- amorphous SiO2 with 4.1 OH per nm², Si(NCO)4 adsorbed, 1.45 nm² cell: ωB97M-V//r²SCAN+rVV10 (remark: not checked against measurements; one patch of a glass that a learned potential made; the reference surface relaxed to a lower form; the slab has a lower form) adsorption energy of the intact molecule, negative when bound -1.20 eV
- bare Cu(111), O atom (bonded to Ru) of intact adsorbed RuO4, coverage 1.14 per nm²: r²SCAN on r²SCAN+rVV10 geometries (remark: a charge-transfer final state, so the main line may lie higher) Bader charge on core-ionised O, counting the hole's positive charge -0.51 e, Bader electrons gained by the adsorbate upon core-hole creation (overestimates the charge transfer) 0.88
- Si(100) slab with Cl surface coverage of 8.5 atoms per square nanometre, built from the bare p(2×2) surface with buckled dimers, reaction 1/2 Cl2(g) → Cl(surface), 1.18 nm² cell: rev-vdW-DF2//r²SCAN+rVV10 (remark: r2SCAN+rVV10 missed its lab check on metals; a rebuilt layer, which a real surface needn't reach) average ΔE of reaction over the coverage range from zero to the present coverage -2.27 eV, average ΔE of reaction over the coverage range from 6.8 per nm² to the present coverage -0.90 eV
- an isolated pair of neutral Li and Y atoms, lowest electronic state found, classical scattering by the repulsive part of the potential, Li striking Y at rest, by laboratory energy: scalar-relativistic r²SCAN (remark: not checked against measurements) nuclear stopping cross-section S_n(E) at E = 108 eV 30.4 eV Å², nuclear stopping cross-section S_n(E) at E = 323 eV 45.1 eV Å², nuclear stopping cross-section S_n(E) at E = 1078 eV 62.0 eV Å², nuclear stopping cross-section S_n(E) at E = 3234 eV 67.7 eV Å²
- Dy₂O₃ (Ia3̄), Cᵢ: r²SCAN with HSE06 band edges (remark: a lower state may be missing; a charge may not be stable; the host's gap may be too narrow; 4f levels left out) donor level (+/0) above E_v 3.43 eV, donor ionization energy (+/0) 2.02 eV, acceptor ionization energy (0/-) 3.59 eV, acceptor level (0/-) below E_c 1.86 eV
- Al2O3 on Al0.25Ga0.75N(0001), O atom (bonded to 3 Al at 1.76 to 1.86 Å; 2.5 Å from the defect's centre; 2.9 Å into the amorphous Al2O3 from the interface at the N face (000-1) of Al0.25Ga0.75N) at an O vacancy (charge +2; 1.1 Å into the amorphous Al2O3 from the interface at the N face (000-1) of Al0.25Ga0.75N) in a stack: HSE06 ΔSCF (remark: atoms' shifts narrowly missed their lab check; one small model of the interface; the glass has partly ordered; includes a wider rearrangement of the stack) change in the same atom's O 1s binding energy on introducing the defect 0.94 eV
- the gas-phase dissociative electron attachment e⁻ + LaO(OH) → La(OH)⁻ + O: r²SCAN-D4//ωB97X-D3(BJ) (remark: not checked against measurements) 0 K thermochemical threshold energy 6.79 eV
- low-density a-InGaZnO₄ model with ρ = 5.24 g·cm⁻³, Ga atom (bonded to 4 O; 3.41 Å from the defect) at interstitial H (charge -1; as a hydroxyl; nearest metals Zn at 2.5 Å, In at 2.7 Å, In at 2.7 Å, Zn at 3.1 Å and In at 3.3 Å): HSE06 on r²SCAN geometries (remark: such values missed their lab check; a learned potential made the glass; it may ionize in a larger cell; metals trap two of the electrons, and in HSE06 such forms are almost never as stable as charge +1; includes a lasting rearrangement of the glass) gallium-71 quadrupolar coupling C_Q -17.1 MHz
- clean MgO(100), surface Mg atom (bonded to 5 O; 2.2 Å below the adsorbate-free surface's top heavy atom) beside intact adsorbed Si2Cl6, coverage 0.71 per nm²: r²SCAN ΔSCF on r²SCAN+rVV10 geometries (remark: its lab check passed, but had no case like this; its calibration, in a metal, may not carry over; a bond of the surface opens) Mg 2p3/2 binding energy (referenced to the vacuum level of the adsorbate-free surface, calibrated to one measured line) 53.61 eV
- amorphous phase of In-Ga-Zn-O with 2:1:1 cation stoichiometry, O atom (bonded to 2 In, 2 Ga and 1 Zn at 1.97 to 2.45 Å), defect-free, quenched sample 4: r²SCAN with semicore states (remark: such values missed their lab check; a learned potential made the glass; the sign means little, as η is near 1) ¹⁷O quadrupole coupling constant (C_Q) 2.82 MHz
- gas-phase reaction WCl5 + HF → WFCl4 + HCl: CCSD(T)//PBE0-D3(BJ) (remark: not checked against measurements; spin-orbit coupling is treated only roughly; the barrier from the reactants' complex may be much higher) ΔH^‡ at 298 K for one step, referenced to isolated reactants 17.6 kJ/mol
- NiSi (Pnma), Hᵢ: GGA-PBEsol (remark: not checked against measurements) formation energy relative to the most stable H site in the extreme Ni-rich limit, where a native defect has zero formation energy 0.50 eV, formation energy relative to the most stable H site in the extreme Si-rich limit, where a native defect has zero formation energy 0.19 eV, E_f − E_f,min for H sites at mid-range chemical potentials 0.00 eV
- reaction Ge₂H₆(g) → 2 GeH₃(g): PBE0-D3(BJ)//ωB97X-D3(BJ) (remark: not checked against measurements) 0 K bond dissociation energy 2.93 eV
- adsorbed Ir cluster of size n = 4 on Pt(111), lowest form found, unreacted with the surface: RPBE (remark: the same calculation in r2SCAN+rVV10 missed its lab check) cluster binding energy per atom vs. separated adatoms on the surface (positive = bound) 0.78 eV, reaction energy for cluster(N) → cluster(N−1) + isolated adatom, all adsorbed 1.06 eV, energy per metal atom referenced to the bulk phase of the metal 1.44 eV, cluster binding energy per atom with respect to atoms in vacuum (> 0 if bound) 5.09 eV, fragmentation energy, N → 2 + 2 atoms, both fragments adsorbed 1.35 eV
- SiO₂-on-silicon system with (001) substrate orientation, O atom (bonded to 2 Si at 1.62 to 1.63 Å with an angle of 148°; 2.0 Å from the defect's centre; 0.7 Å into the Si from the interface) at a Si dangling bond (backed by two Si and one O) with added F (charge 0; 0.7 Å into the Si from the interface) in a stack: HSE06 ΔSCF (remark: atoms' shifts narrowly missed their lab check; one small model of the interface; includes this model's interface dipole) core-level shift (CLS) of O 1s from its mean binding energy inside the pristine (defect-free) amorphous SiO₂ -1.30 eV
- CHC(CF₃)O(a) → CC(CF₃)O(a) + H(a) on the Ir(111) facet: harmonic transition-state theory on optB88-vdW//rev-vdW-DF2 (remark: the same calculation in rev-vdW-DF2 missed its lab check on barriers) decadic logarithm of the forward rate coefficient in s⁻¹ at 200 °C 7.1, decadic logarithm of the forward rate coefficient in s⁻¹ at 300 °C 8.2, decadic logarithm of the forward rate coefficient in s⁻¹ at 400 °C 8.9, lg(k_rev/s⁻¹) at 300 °C, site-normalised, unit coverages 8.5
- O vacancy decorated with 2 H atoms near the amorphous Al₂O₃/amorphous InGa₃Zn₂O₈ interface, 0.7 Å into the amorphous Al2O3 from interface 1: r²SCAN (remark: one site in one model; a lower structure may be missing; the passivant doesn't stay bonded at the defect; includes a wider rearrangement of the stack; an unsure charge correction; not checked against measurements) −ΔE for the capture of 2 free H atoms, E_F at the VBM of a-InGa₃Zn₂O₈ 9.10 eV, E_bind(2 H) referenced to free atoms, positive for binding, at E_F = midgap of a-InGa₃Zn₂O₈ 7.39 eV, binding energy of 2 H relative to free atoms (positive = bound), with the Fermi level at the conduction band minimum of amorphous InGa₃Zn₂O₈ 5.68 eV
- Si₃N₄ (amorphous, surface F: 4.3 nm⁻², surface NH: 4.3 nm⁻²), etch step (*N)3SiF + CHF3(g) → (*N)2SiF2 + *N(CHF2) (CHF3 breaking the Si-N back bond), at the Si that starts bonded to F at 1.58, N at 1.73, N at 1.77 and N at 1.80 Å, whose 1.73 Å bond breaks, 1.16 nm² cell: RPBE//r²SCAN+rVV10 (remark: not checked against measurements; one patch of a glass that a learned potential made; one site of one small amorphous model; the surface is metastable, as it has a lower form) reactant adsorption energy (negative if bound) 0.10 eV, reaction energy ΔE at the best site identified (product minus isolated reactants) 0.11 eV
- Ge (Fd-3m), in biaxial tension in (100), equal strains in the plane, free along its normal: r²SCAN Ge–Ge distance for the most elongated neighbor pair under 10% biaxial strain 2.569 angstrom, Ge–Ge distance for the most elongated neighbor pair under 12% biaxial strain 2.589 angstrom, Ge–Ge distance for the most elongated neighbor pair under 14% biaxial strain 2.606 angstrom, Ge–Ge distance for the most elongated neighbor pair under 16% biaxial strain 2.621 angstrom, Ge–Ge distance for the most elongated neighbor pair under 17.3% biaxial strain 2.631 angstrom, Ge–Ge distance for the most elongated neighbor pair under 18% biaxial strain 2.635 angstrom
- HfO₂-on-GaAs heterostructure with (110) substrate orientation, O atom (bonded to 1 Ga at 1.97 Å and 2 Hf at 2.05 to 2.08 Å; 0.6 Å into the amorphous HfO2 from the interface) in a stack: PBEsol ΔSCF on HSE06 geometries (remark: atoms' shifts narrowly missed their lab check; one small model of the interface) E_B − ⟨E_B⟩ for O 1s (average taken inside the amorphous HfO₂) -0.18 eV, initial-state O 1s core-level shift with respect to the average line position inside the a-HfO₂ 0.11 eV, O 1s final-state shift vs. the mean BE inside the a-HfO₂ layer -0.29 eV
- Si DB backed by three Si atoms near the Si(001)/Si₂N₂O interface, 1.0 Å into the Si from interface 2, total charge -1, reaction: Si-H → H in one of that atom's back bonds: HSE06 + transition-state theory with a kT/h prefactor (remark: one path at one site in one model; a carrier stays in the bands, so the reacting atoms have another charge; this method missed its lab check) log10 of the ZPE-corrected forward rate constant in s⁻¹ at 125 °C -7.8, log10 of the ZPE-corrected forward rate constant in s⁻¹ at 400 °C 0.9, log10(k_rev/s⁻¹) with zero-point energy correction at 125 °C 9.9, log10(k_rev/s⁻¹) with zero-point energy correction at 400 °C 11.3
- reaction Ru(cymene)* → Ru* + cymene* on Ru(10-15), cymene: p-cymene: rev-vdW-DF2 (remark: this method missed its lab check; DFT didn't follow the whole path; an earlier saddle may be higher) E_a from the adsorbed reactant 1.27 eV
- gas-phase reaction InCl2I → InClI + Cl: a collision-limit estimate on PBE0-D3(BJ) (remark: not checked against measurements) log10 of the upper limit to the high-pressure-limit rate constant (s⁻¹) at 200 °C -21.2, log10 of the upper limit to the high-pressure-limit rate constant (s⁻¹) at 300 °C -14.5, log10 of the upper limit to the high-pressure-limit rate constant (s⁻¹) at 400 °C -9.8
- SiO2 on Si3N4, O atom (bonded to 2 Si at 1.67 Å and 1 Na at 2.37 Å; bonded to the added Na; 4.3 Å into the amorphous SiO2 from the interface) at interstitial Na (charge +1; 2.9 Å into the amorphous SiO2 from the interface) in a stack: HSE06 ΔSCF (remark: atoms' shifts narrowly missed their lab check; one small model of the interface) change in the same atom's O 1s binding energy on introducing the defect 1.10 eV
- gas-phase electron-impact dissociative ionization Al(SiCl₃)Cl₂ + e⁻ → Cl⁺ + Al(SiCl₃)Cl + 2e⁻: ωB97M-V//ωB97X-D3(BJ) (remark: not checked against measurements) 0 K thermochemical threshold energy 17.95 eV
- single adatom of Ru on W(110) with one quarter of its top-layer sites taken by Mg: transition-state theory on RPBE with r²SCAN+rVV10's prefactor (remark: not checked against measurements; the added element's arrangement is assumed) per-path rate constant for hopping in the lowest-barrier direction at 25 °C 3.4e-21 s⁻¹, per-path rate constant for hopping in the lowest-barrier direction at 100 °C 1.5e-14 s⁻¹, per-path rate constant for hopping in the lowest-barrier direction at 250 °C 5.6e-07 s⁻¹, per-path rate constant for hopping in the lowest-barrier direction at 400 °C 0.0088 s⁻¹
- zircon-type ZrSiO₄, diffusion of interstitial C, path: the lowest for long-range travel along one line, charge +4: GGA-PBEsol (remark: not checked against measurements) migration energy 1.94 eV
- NO/Mo(111), 1.2 nm² cell: RPBE//rev-vdW-DF2 (remark: at best metastable in rev-vdW-DF2) coverage-averaged adsorption energy at 6.7/nm², per adsorbate, negative when stable -2.61 eV
- gas-phase dissociative ionization e⁻ + SiMe2(NHtBu) → SiMe(NHtBu) + CH3⁺ + 2 e⁻: B2GP-PLYP-D3(BJ)//ωB97X-D3(BJ) (remark: not checked against measurements) 0 K thermochemical threshold energy 11.77 eV
- hydrogen interstitial defect in amorphous In-Ga-Zn oxide of metal composition In:Ga:Zn = 1:1:2, mean over samples: HSE06 (relaxed in HSE06) (remark: a learned potential made the glass; not checked against measurements; the RPA puts such levels lower in energy; some of its traps are shallow in r2SCAN, and may ionise in a larger cell) (+1/-1) charge transition level below the conduction band minimum, between the most stable site of each charge state -0.45 eV
- Si₃₆N₂₂C₂₈H₅₄ model of a-SiCN:H at 39 at% H, reaction Si-H + NH3 → Si-NH2 + H2 of one molecule with one Si-H bond, at one 1.49 Å bond picked as typical, with the attacked Si bonded to 1 H and 3 C, and the leaving H to 1 Si, before the molecule comes: r²SCAN+rVV10 (remark: the glass is a bond-switching model) attacked-Si Bader charge 2.74 e, net atomic charge of the leaving H from Bader analysis -0.67 e
- wet-etch reaction in which liquid water breaks the Si-Si bond of silicon modeled as a Si(SiH₃)₂(OH)-SiH₃ cluster, 2 further explicit waters, in pure water, direct path with no adduct: B3LYP-D4/C-PCM (remark: this method missed its lab check) free energy rise between the two structures that determine the ωB97M-V barrier (25 °C) 127.2 kJ/mol